Computed values

compound  space group  system  method  remark  result
Hf1 Rh2 Sc3  Pmc2₁  -  r2SCAN  -  E_f -0.68 eV/atom
Cs1 Eu2 I6 K1  Amm2  recoil-free γ-ray resonance absorption by europium-151  r²SCAN+rVV10  -  Eu isomer shift δ (vs. EuF₃) -13.4 mm/s; eQV_zz(Eu) 2.30 mm/s; principal EFG component V_zz at the Eu site 1.83 ×10²¹ V/m²; EFG asymmetry parameter η at the Eu site 0.66
Au1 Ca2 Co1 N1  P4/mmm  -  r2SCAN  -  Fermi-level DOS including spin-orbit effects 0.42 per eV per atom
Ba1 S2 Se1 Zr1  P4/mmm  -  r²SCAN with spin–orbit coupling  -  conduction-band spin-splitting coefficient α 0.00 eV Å
Al1 Cu3  I4/mmm  -  r2SCAN  -  ε″ (interband, 0.5 eV) 31; ε″ (interband, 0.75 eV) 12; ε″ (interband, 1 eV) 17; ε″ (interband, 1.25 eV) 8.3; ε″ (interband, 1.5 eV) 4.6; ε″ (interband, 2 eV) 2.0
C14H18N4O4S2  P-1  -  r²SCAN+rVV10 shifted to the HSE06 gap  -  calculated absorption onset energy minus bandgap 0.07 eV; photon energy at which the direct absorption coefficient reaches 10 μm⁻¹ 3.28 eV; α_direct at λ = 589 nm 0.00 per μm; photovoltaic efficiency limit of a 0.5 μm film from direct optical transitions 2.1 %
In4 Pb1 Sr3  Cmcm  -  r2SCAN  metallic, and in good metals electrons carry most of the heat  electronic part of the thermal conductivity at room temperature derived from the electrical resistivity via the W–F law 9.8 W/(m·K); Pugh's ductility index (B/G) 1.49; longitudinal acoustic velocity 3.37 km s⁻¹; shear wave velocity 2.01 km s⁻¹; Debye-averaged speed of sound 2.22 km s⁻¹; Debye temperature θ_D 209 K; κ_min 0.41 W/(m·K)
Al9 Ni2  P2₁/c  -  r2SCAN  -  Drude plasma energy ħΩ_p 4.78 eV; rms Fermi velocity ⟨v_F²⟩^(1/2) 6.17 ×10⁵ m/s; ρ_0 × λ 14.4 ×10⁻¹⁶ Ω m²; minimum plasma frequency 4.22 eV; largest intraband plasma frequency 5.47 eV; product of resistivity and electron mean free path along the most favourable axis 11.4 ×10⁻¹⁶ Ω m²
Ga2 Hf2 Ta1  P4/mbm  -  r2SCAN  -  Fermi-level DOS including spin-orbit effects 0.65 per eV per atom
Ba1 H4 Pd2  I4₁/a  -  r2SCAN  -  mean Bader basin volume V_Bader of Ba 25.9 Å^3; mean Bader basin volume V_Bader of Pd 20.0 Å^3; mean Bader basin volume V_Bader of H 5.5 Å^3
Eu1 Na3 O8 P2  C2/m  -  r2SCAN  -  hole effective mass along the a axis 3.9 m_0; hole effective mass along the b axis 5.9 m_0
Ca2 Cu1 N2 Pd1  Pmmm  -  r2SCAN  -  volume 15.9 Å³/atom
In5 Mg1 Sn2  Pbam  -  r2SCAN  -  ε″ (interband, 3 eV) 5.7; ε″ (interband, 5 eV) 1.2
ErAuAl  Pnma  -  r2SCAN  -  principal EFG component V_zz at the Al site 1.82 ×10²¹ V/m²; EFG asymmetry parameter η at the Al site 0.20; magnitude of the Al quadrupole coupling constant 6.46 MHz; maximum aluminum nuclear quadrupole resonance (NQR) frequency 1.92 MHz
K3 Np2 O9 Sc1  P3̄m1  -  r2SCAN  -  volume 14.5 Å³/atom
NiSeO4·H2O  C2/c  -  GW (G0W0 from r²SCAN)  -  calculated direct band gap 5.73 eV; calculated band gap including spin-orbit coupling 5.65 eV; quasiparticle weight at the valence band maximum 0.70; Z_CBM 0.74
3c-Fe₇Se₈  -  -  r2SCAN  -  incompressibility 67 GPa
C2 Sb1 Sc3  P6₃/mmc  -  r2SCAN  -  450 nm reflectance 43 %; 550 nm reflectance 47 %; 633 nm reflectance 44 %; 650 nm reflectance 43 %
C₉H₁₄CuF₃O₃S  P1̄  -  r²SCAN+rVV10  -  magnitude of the S quadrupole coupling constant 3.46 MHz; maximum sulfur nuclear quadrupole resonance (NQR) frequency 1.81 MHz
ordered In₀.₈Ga₀.₂Sn  Cmmm  -  r2SCAN  -  In 5s PDOS per atom integrated over occupied states 1.4; indium 5s band centre (filled states only, Fermi level at zero) -4.36 eV; In 5p PDOS per atom integrated over occupied states 1.6; indium 5p band centre (filled states only, Fermi level at zero) -4.07 eV; Ga 4s PDOS per atom integrated over occupied states 1.4; gallium 4s band centre (filled states only, Fermi level at zero) -5.19 eV
C₁₄H₁₆N₂  P2₁/c  -  r²SCAN+rVV10  -  elastic stiffness constant C44 6.4 GPa; elastic stiffness constant C55 6.6 GPa; elastic stiffness constant C66 10.0 GPa; elastic stiffness constant C15 0.5 GPa; elastic stiffness constant C25 -0.6 GPa; elastic stiffness constant C35 4.0 GPa
Bi3 Sb1 Te6  R3̄m  -  HSE06  -  calculated band-gap energy 0.71 eV
Ga2 Sn2 Y3  Immm  -  r2SCAN  -  absorptive part ε_2 of the interband dielectric function averaged from 800 to 2500 nm 16
La2MnVO6  P21/c  -  HSE06  -  max abs(m) in Mn atomic spheres 4.14 μ_B; max abs(m) in V atomic spheres 0.89 μ_B
Hf2 S7 Sb2  Imm2  -  r²SCAN+rVV10  -  shortest Hf–S distance 2.48 Å; shortest Sb–S distance 2.49 Å
Al1 Mn1 Pt6  P4/mmm  -  r2SCAN  -  Drude plasma energy ħΩ_p 5.46 eV; rms Fermi velocity ⟨v_F²⟩^(1/2) 4.61 ×10⁵ m/s; ρ_0 × λ 8.33 ×10⁻¹⁶ Ω m²; minimum plasma frequency 5.29 eV; largest intraband plasma frequency 5.55 eV; product of resistivity and electron mean free path along the most favourable axis 8.19 ×10⁻¹⁶ Ω m²
Cu1 Fe1 Pd6  P4/mmm  -  r²SCAN with spin–orbit coupling  -  magnetocrystalline anisotropy K -0.35 MJ/m³; MAE -0.25 meV per magnetic atom; magnetization due to electron spin 0.52 T
SrLaMg6  Amm2  -  r2SCAN  -  unscreened free-carrier plasma energy ħω_p 3.20 eV; smallest principal value of unscreened ħω_p 3.11 eV; lowest volume plasmon energy E_p 10.18 eV; quasi-static Q_LSPR (−ε_1/ε_2) at 633 nm 0.90; percentage of solar radiation absorbed by an opaque slab 31 %; VLT (10 nm film) 36 %
Ag1 Au4 Bi1  P6/mmm  -  r2SCAN  -  nearest-neighbour spacing d(Au–Au) 2.77 Å; shortest Ag–Bi distance 2.97 Å
Cl8 H2 Rb1 Ta1  P1̄  -  r²SCAN+rVV10  -  electron band mass 4.80 m_0
rock-salt TbP  -  -  r2SCAN  -  unscreened free-carrier plasma energy ħω_p 2.01 eV; lowest volume plasmon energy E_p 11.31 eV; percentage of solar radiation absorbed by an opaque slab 63 %; VLT (10 nm film) 43 %; absorptive part ε_2 of the interband dielectric function averaged from 800 to 2500 nm 8.4
Ga5 Zn1 Zr6  Immm  -  r2SCAN  -  Drude plasma energy ħΩ_p 4.88 eV; rms Fermi velocity ⟨v_F²⟩^(1/2) 5.14 ×10⁵ m/s; ρ_0 × λ 11.3 ×10⁻¹⁶ Ω m²; minimum plasma frequency 3.97 eV; largest intraband plasma frequency 5.37 eV; product of resistivity and electron mean free path along the most favourable axis 9.05 ×10⁻¹⁶ Ω m²